Calculated properties

According to DFT-r2SCAN, LaSc2AlN4 (space group I-4m2) has a mass density of 5.047 g/cm³, a ⟨dNN⟩ of 2.165 angstrom, a lattice parameter a of 4.715 angstrom, a c-axis lattice parameter of 9.231 angstrom and a mean La-site bond distance (CN = 6) of 2.403 angstrom.
At the rSCAN level, RuNiCo2 (space group P4/mmm) (at 6 GPa) shows a mean density of states in a window of roughly ±0.2 eV centred on EF of 0.980 states/eV per atom, a spin polarization near the Fermi level of -50.11 % and a max. atomic spin moment ms of 2.048 μB.
At the DFT-PBEsol level, ordered Sn0.25Si0.75 (space group Fmm2) shows a Hill-averaged shear modulus GH of 34.83 GPa and a Young's modulus (Voigt–Reuss–Hill average) of 88.79 GPa.
According to DFT-PBEsol, Ti4CN3 (space group Pm-3m) (on the lattice of Zr4CN3) has a ⟨dNN⟩ of 2.290 angstrom and a mean Ti-site bond distance (CN = 6) of 2.290 angstrom.